B<sub>4</sub>MgMo (Immm)
functional: DFT (r2SCAN)
mean interband ε2 from 800 to 2500 nm: 35

CuMoRh<sub>2</sub> (Pmmn)
functional: DFT (r2SCAN)
mean interband ε2 from 800 to 2500 nm: 55

Ag<sub>2</sub>GeSe<sub>4</sub>Y (Cm)
functional: DFT (r2SCAN)
mean interband ε2 from 800 to 2500 nm: 4.6

PtAu2Zn (P4mm)
functional: DFT (r2SCAN)
mean interband ε2 from 800 to 2500 nm: 28

Bi3Sb2Te2 (C2/m)
functional: r²SCAN+rVV10
mean interband ε2 from 800 to 2500 nm: 18

Sc3TiNb3N8 (R-3m)
functional: DFT (r2SCAN)
mean interband ε2 from 800 to 2500 nm: 9.1

Ac<sub>3</sub>GeSe<sub>2</sub> (Immm)
functional: r²SCAN+rVV10
mean interband ε2 from 800 to 2500 nm: 3.4

ordered Mn<sub>3</sub>Ge<sub>0.5</sub>Si<sub>0.5</sub> (P4/mmm)
functional: DFT (r2SCAN)
mean interband ε2 from 800 to 2500 nm: 46

Ag<sub>3</sub>As<sub>4</sub>Ba<sub>2</sub>Mg (P-4m2)
functional: DFT (r2SCAN)
mean interband ε2 from 800 to 2500 nm: 5.4

B<sub>6</sub>Nb<sub>2</sub>Y (P6/mmm)
functional: DFT (r2SCAN)
mean interband ε2 from 800 to 2500 nm: 26

AgAu<sub>2</sub>Cu (P4/mmm)
functional: DFT (r2SCAN)
mean interband ε2 from 800 to 2500 nm: 13

AgTi<sub>2</sub>Zn (P4/mmm)
functional: DFT (r2SCAN)
mean interband ε2 from 800 to 2500 nm: 31

Y2RhSb (Amm2)
functional: DFT (r2SCAN)
mean interband ε2 from 800 to 2500 nm: 30

AgBi<sub>2</sub>Pd<sub>5</sub> (I4/mmm)
functional: DFT (r2SCAN)
mean interband ε2 from 800 to 2500 nm: 38

Al<sub>3</sub>Cu<sub>2</sub>Hf<sub>3</sub>Rh (P-62m)
functional: DFT (r2SCAN)
mean interband ε2 from 800 to 2500 nm: 30

ordered CaCu<sub>2</sub>As<sub>0.5</sub>P<sub>1.5</sub> (P-4m2)
functional: DFT (r2SCAN)
mean interband ε2 from 800 to 2500 nm: 15